Calculated properties

In5Pt11 [#10] was studied in the RPA on formation and cohesion (on r2SCAN's orbitals) (remark: from fcc In), where its RPA formation energy equals -0.486 eV/atom.
Within r2SCAN, C5Hf4Nb [#166] is found to have a bulk elastic modulus of 259 GPa.
Within r2SCAN+rVV10, Ag2GaBSe4 [I-4] is found to have a mean atomic volume of 22 Å³ per atom.
monoclinic FOSc was studied in diffusion Monte Carlo on cohesion (with LDA's fixed nodes), where its DMC cohesive energy equals 6.54 eV/atom.